Calculated properties

a single Cu adatom on Cu(110) under 3% of biaxial compression was studied in RPBE (remark: not checked against measurements), where its activation barrier for atomic exchange between the adatom and the surface layer equals 0.207 eV.
Within r²SCAN+rVV10, a lone Ti ad-atom on Mo(211) (remark: this method missed its lab check on barriers; the program warned about an electronic state; the slab's magnetism may be an artefact) is found to have an activation barrier for atomic exchange between the adatom and the surface layer of 1.423 eV.